{"compound": "initially bare Mo(110), then modified (added Br: 10.7 per nm²)", "system": "recoil ejection of Br from the surface, kick along the outward normal to the Br atom, which has 1 Br-Mo bond to the surface and is outermost, 0.84 nm² cell at 0 K", "method": "r2SCAN molecular dynamics", "remark": "this method missed its lab check on differences between elements' cohesive energies; the fragment may still share charge with the slab where its flight was stopped; from the kinematics of one elastic head-on hit from behind, so not a sputtering threshold", "minimum He ion energy needed to transfer the threshold recoil energy [eV]": 13.2, "minimum Ne ion energy needed to transfer the threshold recoil energy [eV]": 3.73, "minimum Ar ion energy needed to transfer the threshold recoil energy [eV]": 2.70, "minimum Kr ion energy needed to transfer the threshold recoil energy [eV]": 2.40, "minimum Xe ion energy needed to transfer the threshold recoil energy [eV]": 2.55, "minimum incident electron energy to transfer the threshold recoil energy [keV]": 81.1}